Computed values

crystal  space group  method  remark  result  expt.
CaSn2S3  I4/mmm  hybrid DFT (HSE06)  -  calculated min. direct gap 0.57 eV; calculated band-gap energy (incl. SOC) 0.49 eV; calculated minimum direct band gap with spin-orbit coupling 0.51 eV  -
MnFr$_2$Po$_2$  Ibam  hybrid DFT (HSE06)  -  calculated min. direct gap 2.17 eV; calculated band-gap energy (incl. SOC) 1.53 eV  -
C$_{19}$H$_{15}$FO$_2$  P$\bar{1}$  hybrid DFT (HSE06)  -  calculated min. direct gap 3.56 eV; calculated band-gap energy (incl. SOC) 3.56 eV  -
CrSnF4  C2/c  hybrid DFT (HSE06)  -  calculated min. direct gap 2.86 eV; calculated band-gap energy (incl. SOC) 2.84 eV  -
CrKH$_2$F$_6$  C2/c  hybrid DFT (HSE06)  -  calculated min. direct gap 5.38 eV  -
NbRb$_2$I$_4$Br$_2$  C2/m  r2SCAN+rVV10  -  calculated min. direct gap 0.54 eV; calculated band-gap energy (incl. SOC) 0.53 eV  -
AlMnYS$_4$  Imma  hybrid DFT (HSE06)  -  calculated min. direct gap 1.51 eV  -
Y$_2$Te$_3$  Fddd  hybrid DFT (HSE06)  -  calculated min. direct gap 1.17 eV; calculated band-gap energy (incl. SOC) 0.85 eV; calculated minimum direct band gap with spin-orbit coupling 0.85 eV  -
Sr$_3$BaF$_8$  Pm$\bar{3}$m  hybrid DFT (HSE06)  -  calculated min. direct gap 8.90 eV; calculated band-gap energy (incl. SOC) 8.60 eV  -
C$_{16}$H$_{24}$N$_6$O$_8$  P$\bar{1}$  hybrid DFT (HSE06)  -  calculated min. direct gap 5.02 eV; calculated band-gap energy (incl. SOC) 4.98 eV  -
BaSr$_2$P$_2$O$_8$  R$\bar{3}$m  DFT (r2SCAN)  -  calculated min. direct gap 6.41 eV  -
CaLaTi2O6  P2  hybrid DFT (HSE06)  -  calculated min. direct gap 1.12 eV  -
NaTb(SO$_4$)$_2$·H$_2$O  P3$_1$21  hybrid DFT (HSE06)  4f levels left out  calculated min. direct gap 7.87 eV  -
ZrLi$_4$S$_4$  C2/m  hybrid DFT (HSE06)  -  calculated min. direct gap 2.10 eV; calculated band-gap energy (incl. SOC) 2.10 eV  -
Ag$_2$RbFrPo$_2$  P$\bar{3}$m1  hybrid DFT (HSE06)  -  calculated min. direct gap 0.43 eV; calculated band-gap energy (incl. SOC) 0.00 eV  -
MnLu$_2$Se$_4$  Fd$\bar{3}$m  hybrid DFT (HSE06)  -  calculated min. direct gap 2.13 eV  -
Co$_2$OF$_3$  C2/m  hybrid DFT (HSE06)  -  calculated min. direct gap 2.16 eV  -
Y5GaS9  P-1  hybrid DFT (HSE06)  -  calculated min. direct gap 2.85 eV; calculated band-gap energy (incl. SOC) 2.81 eV  -
CrBaCl$_4$  C2/m  hybrid DFT (HSE06)  -  calculated min. direct gap 4.34 eV  -
C$_{11}$H$_{10}$N$_2$O$_4$  P$\bar{1}$  hybrid DFT (HSE06)  -  calculated min. direct gap 3.94 eV; calculated band-gap energy (incl. SOC) 3.91 eV  -
cubic Mg$_2$Ge  -  GW (G₀W₀@r2SCAN)  -  calculated min. direct gap 1.92 eV; renormalisation factor Z at the valence-band maximum 0.77; quasi-particle pole strength at the conduction band bottom 0.78; calculated band-gap energy (incl. SOC) 0.69 eV; calculated minimum direct band gap with spin-orbit coupling 1.86 eV  smallest direct gap 1.64 eV, band gap 0.55 eV (polycrystal, thermal gap, extrapolated to 0 K)
Rb2PbPdBr6  Fm-3m  hybrid DFT (HSE06)  -  calculated min. direct gap 1.06 eV  -
MnAgCsCl$_4$  P2$_1$/m  hybrid DFT (HSE06)  -  calculated min. direct gap 4.44 eV  -
La2NH3  C2/m  DFT (r2SCAN)  -  calculated min. direct gap 2.15 eV  -